Computed values

Task: estimate the HSE06 hybrid DFT result for InGaP2 (Cmmm) (3 + 3 superlattice).
Answer: average distance from Ga to its 4 nearest neighbors 2.393 angstrom